| Formula | System | Method | Remark | Result |
|---|---|---|---|---|
| H-terminated Si(100)-(2×1), one H per dimer atom | etch step H2O2(g) → H2O (near the surface, with no covalent bond to it) + O (on its neighbour Si and the site's own Si), with the surface's Si-Si (the named bond) parted (the first reaction of H2O2 near the Si-Si back bond of (*Si)2SiF2; once the site has reacted with 1 HF), A = 1.18 nm² per surface cell | r²SCAN+rVV10 | this method missed its lab check on barriers; another bond may react more easily | E(TS) − E(adsorbed state) 0.47 eV; ETS relative to the separated reactants 0.12 eV; energy barrier for the back reaction 5.76 eV; overall barrier height, max(Ej − Ei) for state j after state i 0.47 eV |
| noncrystalline SiO2 with a surface Si-CH3 concentration of 4.1 per nm² | reaction aniline → NHPh* + H* (by N-H scission, opening one of the surface's Si-O bonds), slab cell with a surface area of 1.45 nm² | ωB97M-V//r²SCAN+rVV10 | r2SCAN+rVV10 missed its lab check on barriers; may include the release of crowding strain; one patch of a glass that a learned potential made; the saddle covers only part of the step; the slab may have a lower form | surface reaction barrier starting from the adsorbed state 1.33 eV; apparent activation energy relative to the separated reactants 0.41 eV |